DFT results

crystal  space group  case  method  remark  conduction-band effective mass [m_0]
TiHfSr2O6  P4/mmm, tetragonal  6 GPa  PBEsol  doubtful  0.62
PbGeTi2O6  I4mm, tetragonal  biaxial ε_∥ = -3%, (001) plane  PBE  doubtful  1.43
Ag2GeS3  Cmc21, orthorhombic  -  LDA  -  0.10
Al3GaIn2P6  P3m1, trigonal  -  PBE  -  0.15
thortveitite-type In2Ge2O7  C2/m  +2.4% uniaxial strain along [001]  PBE+D3  -  0.23
Zn2SeTe  P3m1, trigonal  -  PBE  -  0.08
cubic sodium tantalum oxide  -  -  LDA  doubtful  0.38
Sn6S5Se  Amm2  -  rev-vdW-DF2  doubtful: the gap is so narrow that the bands may be inverted  0.21
AgK5S3  P-62m, hexagonal  biaxial ε_∥ = +0.5%, (0001) plane  PBE  -  0.32
AlScY6N8  R-3m, rhombohedral  -  r2SCAN  -  0.26
TiHf2Pb3O9  Pm, monoclinic  -  LDA+U  -  1.52
SnSiO4  P21  +1.5% uniaxial strain along [010]  PBE  -  0.60